DFT results

BEEF-vdW run on Mn3RuIn4Sn4 [P4] (remark: doubtful: it includes the strain energy of another functional's geometry) finished: mixing enthalpy with respect to P4/mbm RuInSn and P4/mbm MnInSn = -26.17 meV per atom